[r2SCAN+U shifted to the HSE06 gap] buetschliite-type K2Mn(SeO3)2: long-wavelength limit of the optical refractive index n_∞ = 1.77, high-frequency dielectric constant ε_∞ = 3.14, refractive index at a wavelength of 589 nm = 1.80, optical anisotropy Δn in the long-wavelength limit = 0.161, optical birefringence at 589 nm = 0.175, V_d = 40
[r2SCAN+U] AlVW2O8 (space group P2/c): elastic constant C11 = 386 GPa, elastic constant C12 = 143 GPa, elastic constant C13 = 172 GPa, elastic constant C22 = 369 GPa, elastic constant C23 = 186 GPa, elastic constant C33 = 320 GPa
[r2SCAN] orthorhombic Au8Ga3 (space group Cmmm, #65): 5d orbital population per Au atom (occupied states) = 9.7, occupied Au 5d band centre relative to E_F = -4.68 eV, 4s orbital population per Ga atom (occupied states) = 1.4, occupied Ga 4s band centre relative to E_F = -7.13 eV, 4p orbital population per Ga atom (occupied states) = 2.4, occupied Ga 4p band centre relative to E_F = -4.28 eV
[r2SCAN] cubic TaMnRuGa (space group F-43m, #216): magnetic moment = 0.00 μ_B/atom